Calculated properties

## Pd2Zn3Al2 (C2/m, monoclinic)
r2SCAN results
energy of formation: -0.5 eV per atom

## Cd3ZnSTe3 (R3m)
Stillinger-Weber (force field) results
elastic constant C44: 20.59 GPa
Poisson's ratio (Hill average): 0.296
longitudinal speed of sound in a polycrystal: 3.751 km/s
transverse speed of sound in a polycrystal: 2.019 km/s
elastic Debye temperature: 215.7 K

## Zr2PtGa2 (P4/mbm, tetragonal), Nb_Zr, 1 in 12
PBEsol results
density of states within about 0.4 eV of the Fermi level: 0.450 states/eV per atom

## Cd5S2Se3 (Imm2, orthorhombic)
HSE06 results
lattice constant a: 4.270 Å
lattice constant b: 21.39 Å
lattice constant c: 6.038 Å
density: 5.197 g/cm³
mean distance to the nearest neighbour: 2.595 Å
shortest distance between two atoms: 2.558 Å

## SrTe(10-10) slab (P63/mmc, hexagonal), 4.0 Å film
HSE06 results
mean distance to the nearest neighbour: 3.198 Å
distance between the film's outermost nuclei: 1.687 Å
shortest distance between two atoms: 3.198 Å

## Ru2CoPtAl4 (Cmmm)
PBEsol+DMFT results
largest lasting moment of a d shell in the paramagnet: 0.239 μB
largest instantaneous moment of a d shell: 1.360 μB

## Zr4InSiC2 (P-6m2, hexagonal)
PBEsol results
density of states within about 0.2 eV of the Fermi level: 0.362 states/eV per atom
shear modulus (Hill average): 93.85 GPa
Young's modulus (Hill average): 231.0 GPa
elastic constant C11: 266.9 GPa
elastic constant C12: 75.65 GPa
elastic constant C13: 86.72 GPa

## Pd2Ni (C2/m, monoclinic)
PBEsol results
theoretical band gap: 0.0 eV

## CrHfCN (P4/mmm, tetragonal), F_C, 1 in 8
PBEsol results
remark: doubtful: the result may have an error that comes from the set-up or the analysis
largest spin moment on one atom: 2.275 μB

## RaAg2SiSe4 (I222), (001) surface, 12.5 Å film
PET-MAD-S 1.6+D3(BJ) (machine-learned potential) results
remark: doubtful
surface energy: 0.5 J/m²

## Sn3Ge5Se3Te5 (Pm, monoclinic)
PBEsol results
theoretical gap between filled and empty levels: 0.108 eV

## CdSe (Pmmn)
r2SCAN results
energy of formation: -0.7 eV per atom
experiment: CdSe (P63mc): formation enthalpy = -144.8 kJ/mol